Crystal & System & Method & Remark & Quadrupole coupling C_Q of ⁷¹Ga [MHz] \\
\hline
amorphous InGaZnO4 (a-InGaZnO4) & Ga atom (bonded to 4 O; 3.97 Å from the defect) at an O vacancy (charge +2; the missing O was bonded to 3 In and 1 Ga; nearest metals Ga at 2.2 Å, In at 2.2 Å, In at 2.3 Å, In at 2.6 Å and Ga at 3.4 Å) & LAK on r2SCAN geometries & such values missed their lab check; a learned potential made the glass & 18.2 \\